At the PBEsol level, La2RhAl4Ge2 (I4/mmm, no. 139) shows a lowest q = 0 optical phonon frequency ν_opt (minus sign if imaginary) of 75.78 cm^-1.

According to LDA, a (1 0 0) slab of Hf2Ga5 (P4/mbm, no. 127) (4.7 Å thick film) (remark: doubtful: it includes the strain energy of another functional's geometry) has a γ_surf of 1.8 J/m^2.

According to r2SCAN+SOC, a (0 0 1) slab of Hf2Ta2C3 (C2/m, no. 12) (15.9 Å thick film) has a γ_surf of 2.5 J/m^2.

At the PBEsol level, MnCoPd2Ni8 (I4mm) shows a bulk modulus B0 of 210 GPa.